1. niobium molybdenum aluminum carbide Nb3MoAl2C2 (#156), (11-20) slab, 7.7 Å thick layer: HSE06 work function 3.6 eV
2. Ta10W (C2/m), (001) surface, 18.5 Å film: r2SCAN work function 3.9 eV
3. lanthanum gold silicide LaAuSi (#187), (11-20) slab, 10.8 Å thick layer: r²SCAN+D3(BJ) work function 3.7 eV
4. Pd5Se4 (P21/c), (010) surface, 4.6 Å film: PBEsol work function 5.2 eV
5. HfZrSn (Pnma), (001) surface, 13.6 Å film: GAM work function 3.1 eV
6. intermetallic Sc2PtSn, (110) slab, approximately 9 Å thick, indexed in the ordered unit cell, with Y on the outermost Sc sites: MS-B86bl work function 3.1 eV
7. (11-20)-oriented intermetallic BaAgBi surface (#187), 9.7 Å thick layer: PBEsol work function 3.2 eV
8. iron rhodium boride Fe2Rh6B (#225), (111) slab, 13.4 Å thick layer: r2SCAN work function 5.1 eV
9. tantalum nitride Ta4N5 (#87), (100) slab, 13.6 Å thick layer: PBEsol work function 3.2 eV
10. Ti4GeC2Bi (P-6m2), (11-20) surface, 6.3 Å film: r²SCAN+SOC work function 3.6 eV
11. tantalum vanadium silicide TaVSi (#129), (100) slab, 12.3 Å thick layer: HSE06 work function 4.3 eV
12. (001)-oriented intermetallic V7Mo2 surface (#12), 8.5 Å thick layer: SCAN+rVV10 work function 3.8 eV
13. Ba3Pd7In2, (100) film, about 14 Å thick (on the ordered crystal's own axes), with Al for the outermost In: r2SCAN (remark: doubtful: a label or description may not fit the structure that was computed) work function 3.3 eV
14. (0001)-oriented Au surface (#166), 7.1 Å thick layer: PBEsol work function 5.3 eV; vs experiment: Au (phase not stated): work function = 5.1 eV (measured in UHV)
15. (001)-oriented intermetallic ScPtAg surface (#129), 8.7 Å thick layer: HSE06 work function 4.6 eV
16. (110)-oriented intermetallic AuZn2Ga surface (#123), 4.9 Å thick layer: r2SCAN work function 4.4 eV
17. intermetallic BaSr2In3, (101) slab, approximately 8 Å thick, {310} in cubic notation, with gallium replacing the outermost indium: PBEsol work function 2.9 eV
18. chromium titanium telluride CrTi2Te4 (#12), (110) slab, 7.2 Å thick layer: TASK (remark: doubtful) work function 4.6 eV
19. Hf3Si2 (P4/mbm), (101) surface, 9.6 Å film: rev-vdW-DF2 work function 3.9 eV
20. 1T-NbTe2, nanosheet, 4-layer-thick film: HSE06+D3(BJ) work function 4.7 eV
21. (010)-oriented Sc6SiSe5 surface (#12), 11.5 Å thick layer: PBEsol work function 3.1 eV
22. TaPt2 (I4/mmm), (110) surface, 9.5 Å film: r²SCAN+SOC work function 5.0 eV
23. AgC2S2O6F6 (#2), nanosheet, 2-layer-thick film: r²SCAN+rVV10 work function 7.0 eV
24. Nb5Ni (Cmmm), (100) surface, 9.1 Å film: HSE06 work function 4.4 eV